With r2SCAN+rVV10, we obtain for C7H11MnN2O4P (#4) a stiffness coefficient c44 of 11.1 GPa, a stiffness coefficient c55 of 8.1 GPa, a stiffness coefficient c66 of 20.9 GPa, a stiffness coefficient c15 of -2.1 GPa, a stiffness coefficient c25 of -4.1 GPa and a stiffness coefficient c35 of -5.6 GPa.